First-principles data

Calculations on a (11-20)-oriented surface of ULa2O6 in P-3m1 (film thickness 5.9 Å) with MGGAC yield a calculated bandgap energy of 1.87 eV.
With rVV10, we obtain for a nanosheet of PdSnSe4 in C2/m (1L) an ionization potential of 5.74 eV.
Calculations on a (101)-oriented surface of GdPdSb2 in P4/nmm (film thickness 8.0 Å) with GGA-PBEsol yield a net spin moment of 1.75 μB per atom.
With optB88-vdW, we obtain for iron at the cadmium position in CdSiP2 in I-42d (sublattice concentration 1/10) a total magnetization of the cell of 4 Bohr magnetons and a largest local magnetic moment (spin contribution) of 3.072 Bohr magnetons.
Calculations on the (10-10) surface of Rh3Sn in P63/mmc (4.8 Å film) with HSE06 hybrid DFT (remark: doubtful: it includes the strain energy of another functional's geometry) yield a surface energy σ of 1.60 J m-2.
With PET-OMAD-S (machine-learned potential), we obtain for ordered LiTiPtAl0.25Ga0.75 in I4mm a maximum phonon frequency at Γ (simulation cell) of 446.8 cm⁻¹.
With r2SCAN meta-GGA, we obtain for a neutral Al vacancy in Ti2Co3Al in P4/mmm (24-atom cell) a N(E) within ~0.4 eV of EF of 0.468 states/eV per atom, a spin polarization near the Fermi level of 41.05 %, a total magnetization of the cell of 6.498 Bohr magnetons and a largest local magnetic moment (spin contribution) of 1.305 Bohr magnetons.
Calculations on a (100)-oriented surface of Cd2HgTe3 in Imm2 (film thickness 9.2 Å) with HSE12 yield a calculated bandgap energy of 2.11 eV.
Calculations on strontium at the calcium position (next to 4 Ca and 12 Pt) in Ca3LaPt8 in Cm (sublattice concentration 1/9) with r2SCAN meta-GGA yield a lattice constant a of 9.441 Å, a b lattice parameter of 5.452 Å, a lattice parameter c of 9.448 Å, an average nearest-neighbor distance at the 16-coordinate dopant site of 3.246 Å and a ΔV/V (per-atom volumes) of 0.555 %.
With GGA-PBEsol, we obtain for gallium at the zinc position (site 3 of 3) in Be2Cd2Zn3S7 in Cm (sublattice concentration 1/6) a calculated maximum bandgap in the neighbourhood of the Fermi energy of 1.687 eV and a calculated electronic gap between occupied and empty levels of 0.000 eV.
Calculations on a (100)-oriented surface of ordered W0.75Mo0.25 in P4/nmm (film thickness 9.4 Å) with r2SCAN meta-GGA yield a surface energy σ of 4.15 J m-2.
Calculations on In4Ga3As2Sb5 in P1 with r2SCAN meta-GGA yield a N(E) within ~0.4 eV of EF of 0.503 states/eV per atom.
With HSE12, we obtain for LaBiO4 in C2/c a calculated bandgap energy of 3.13 eV.
With MS0, we obtain for a neutral vacant silicon site in Sc4Si3 in I-43d (supercell of 28 atoms) a N(E) within ~0.4 eV of EF of 0.639 states/eV per atom.
Calculations on arsenic at the sulfur position (site 1 of 3) in wurtzite-stannite Cu2CdSiS4 (sublattice concentration 1/16) with r2SCAN meta-GGA yield an energy of substitution of 1.76 eV.
With DFT-LDA, we obtain for Mg3In2Sn3 in P-1 a N(E) within ~0.4 eV of EF of 0.406 states/eV per atom.